amorphous HfO$_{2}$ surface with OH at an areal density of 6.7 nm⁻², O atom (bonded to H and O; accepting an H bond from O, donating an H bond to O) of intact adsorbed H2O2, coverage 0.84 per nm² / HSE06 ΔSCF on r²SCAN+rVV10 geometries (remark: not checked against measurements; one small patch, and a learned potential made the glass; less sure, as electrons probably drifted into a level that the hole pulls down) / O 1s binding energy shift relative to the O atom bonded to H and O in gas-phase H$_{2}$O$_{2}$ -2.82 eV
wurtzite AlN (space group P63mc), vacancy of Al next to interstitial H, charge 0, spin 1, about Cs symmetry, nucleus: Al with 4 N at 1.83 to 1.92 Å, 3.15 Å from the atom with the most spin, mean of 2 alike / PBEsol on HSE06 geometries / ²⁷Al nuclear quadrupole coupling constant (NQCC) -5.51 MHz / Voronoi spin population of the atom 0.001 electrons